{"formula": "Cr3CoAs4", "sg": "P2/m", "xc": "PBEsol", "density [g/cm³]": 7.229, "mean distance to the nearest neighbour [Å]": 2.428, "lattice constant a [Å]": 5.378, "lattice constant b [Å]": 3.562, "lattice constant c [Å]": 6.171, "β of the conventional cell [°]": 90.08}
{"formula": "NbMoS3Se", "sg": "P3m1", "xc": "PBE+D3(BJ)", "density [g/cm³]": 5.435, "mean distance to the nearest neighbour [Å]": 2.453, "lattice constant a [Å]": 3.251, "lattice constant c [Å]": 12.15, "mean distance from the Nb site to its 6 nearest neighbours [Å]": 2.507}
{"formula": "Ag3Cu2NiSb2", "sg": "Amm2", "xc": "PBEsol", "density [g/cm³]": 9.569, "mean distance to the nearest neighbour [Å]": 2.695, "lattice constant a [Å]": 4.407, "lattice constant b [Å]": 5.679, "lattice constant c [Å]": 10.44, "mean distance from the Sb site to its 12 nearest neighbours [Å]": 2.890}
{"formula": "ordered Hf0.5Zr0.5H2", "sg": "P4/mmm", "xc": "r2SCAN", "remark": "doubtful: the cells may differ in a second way, such as a distortion that only some of them made, so their differences needn't come from the stated change", "density [g/cm³]": 8.511}